| compound | space group | case | theory | remark | effective mass of electrons [mₑ] |
|---|---|---|---|---|---|
| Bi3SbS2Se4 | Cm | - | r2SCAN+D3(BJ) | - | 0.17 |
| BiSbSeTe2 | No. 6 | nanosheet, 1 layer | r2SCAN | - | 0.13 |
| ordered HfTi2Si0.5Ge0.5O8 | No. 23 | - | PBEsol | doubtful | 0.88 |
| ordered Sn0.25Ge0.25Si0.5O2 | No. 71 | - | r2SCAN+D3(BJ) | - | 0.33 |
| CdI2-type HfS2 | - | nanosheet, 1 layer | r2SCAN | - | 0.43 |
| Na2Ba6BiSbO12 | R-3 | - | LDA | - | 0.65 |
| Pb3CdSeTe3 | Amm2 | - | PBEsol | - | 0.21 |
| Al6As2PSb3 | No. 8 | - | PBEsol | - | 0.11 |